trigonal Bi4As2S3 (P-3m1), selenium-for-arsenic substitution, substitution level 1/8
functional: r²SCAN+D3(BJ)
substitution energy: -0.4 eV

rhombohedral Sc4Ru2PdGa (11-20) (R-3m), 11.4-Å-thick slab
functional: WC
work function: 3.4 eV

hexagonal Nb2WMoSe8 (P-6m2), neutral tungsten-on-niobium antisite defect, supercell size: 36 atoms, reference: pure elements
functional: rVV10
defect formation energy: 1.0 eV

hcp Ag (10-11) (P63/mmc), 6.6-Å-thick slab
functional: BEEF-vdW
density of states within about 0.2 eV of the Fermi level: 0.298 states/eV per atom

tetragonal Pd5Ni3 (P4/mmm)
functional: r2SCAN
lattice constant a: 2.732 Å
lattice constant c: 14.41 Å

rhombohedral SbAt3 (R-3), ultrathin sheet, 3 ML
functional: HSE06+D3(BJ)
computed band gap: 2.0 eV

tetragonal CrTi2Ge2 (P4/mbm)
functional: HSE06
density of states within about 0.4 eV of the Fermi level: 0.318 states/eV per atom

hexagonal Pt3In2 (P63/mmc), gallium-for-platinum substitution, substitution level 1/24
functional: r2SCAN
lattice constant a: 5.606 Å
lattice constant c: 13.98 Å
mean distance from the doped site to its 11 nearest neighbours: 2.891 Å
change in volume per atom: 0.599 %